Calculated properties

r2SCAN gives AgGa3Al12 [P4/mmm] a real permittivity ε′ at 633 nm of -55 and an imaginary part of the relative permittivity at 633 nm of 15.
r2SCAN predicts that Zr4RhCu [Cmmm] has a real permittivity ε′ at 633 nm of -5.0 and an imaginary part of the relative permittivity at 633 nm of 30.
r2SCAN predicts that La2TaRh3Ge4 [P-4m2] has a real permittivity ε′ at 633 nm of -0.46 and an imaginary part of the relative permittivity at 633 nm of 16.
r2SCAN predicts that CsCl-type YCu has a real permittivity ε′ at 633 nm of -3.2 and an imaginary part of the relative permittivity at 633 nm of 5.3.
r2SCAN gives Y2CuGe3 [Pmm2] a real permittivity ε′ at 633 nm of -0.32 and an imaginary part of the relative permittivity at 633 nm of 23.
r2SCAN predicts that Ba4Au3In [Pmm2] has a real permittivity ε′ at 633 nm of -4.5 and an imaginary part of the relative permittivity at 633 nm of 8.1.
r2SCAN gives HfCuAu [P4/mmm] a real permittivity ε′ at 633 nm of 7.5 and an imaginary part of the relative permittivity at 633 nm of 22.
r2SCAN gives La5Mg4Zn4 [I4/m] a real permittivity ε′ at 633 nm of -7.5 and an imaginary part of the relative permittivity at 633 nm of 20.
r2SCAN gives CaMg3Au2 [Pmc21] a real permittivity ε′ at 633 nm of -14 and an imaginary part of the relative permittivity at 633 nm of 14.
r2SCAN predicts that Zr2Au6Al [C2/m] has a real permittivity ε′ at 633 nm of 4.8 and an imaginary part of the relative permittivity at 633 nm of 21.
r2SCAN predicts that CaPdPtGa2 [I-4m2] has a real permittivity ε′ at 633 nm of -12 and an imaginary part of the relative permittivity at 633 nm of 13.
r2SCAN predicts that hexagonal Sc3In has a real permittivity ε′ at 633 nm of -2.5 and an imaginary part of the relative permittivity at 633 nm of 15.
r2SCAN gives LiSc2SnO [P4/mmm] a real permittivity ε′ at 633 nm of 7.1 and an imaginary part of the relative permittivity at 633 nm of 12.
r2SCAN predicts that SrLaPt8B2 [P6/mmm] has a real permittivity ε′ at 633 nm of -3.8 and an imaginary part of the relative permittivity at 633 nm of 25.
r2SCAN predicts that Hf2CuSi2 [C2/m] has a real permittivity ε′ at 633 nm of 5.1 and an imaginary part of the relative permittivity at 633 nm of 19.
r2SCAN gives Sr2ZrIr4Ge3 [P-4m2] a real permittivity ε′ at 633 nm of 2.7 and an imaginary part of the relative permittivity at 633 nm of 15.
r2SCAN predicts that CaSc3Ag4 [P4/mmm] has a real permittivity ε′ at 633 nm of -3.2 and an imaginary part of the relative permittivity at 633 nm of 8.5.
r2SCAN gives Y4SbS2 [Cmcm] a real permittivity ε′ at 633 nm of -1.1 and an imaginary part of the relative permittivity at 633 nm of 10.
r2SCAN gives BaNiCuSi [P-3m1] a real permittivity ε′ at 633 nm of -4.7 and an imaginary part of the relative permittivity at 633 nm of 12.
r2SCAN gives CaY2InO [P4/mmm] a real permittivity ε′ at 633 nm of 2.4 and an imaginary part of the relative permittivity at 633 nm of 22.
r2SCAN predicts that V5WSi2 [P-4m2] has a real permittivity ε′ at 633 nm of 5.1 and an imaginary part of the relative permittivity at 633 nm of 30.
r2SCAN predicts that Rh3IrCu [P-1] has a real permittivity ε′ at 633 nm of -33 and an imaginary part of the relative permittivity at 633 nm of 34.
r2SCAN predicts that ScNbW4 [F-43m] has a real permittivity ε′ at 633 nm of 8.8 and an imaginary part of the relative permittivity at 633 nm of 33.
r2SCAN predicts that Y2Zn5Al3 [P-4m2] has a real permittivity ε′ at 633 nm of -0.61 and an imaginary part of the relative permittivity at 633 nm of 23.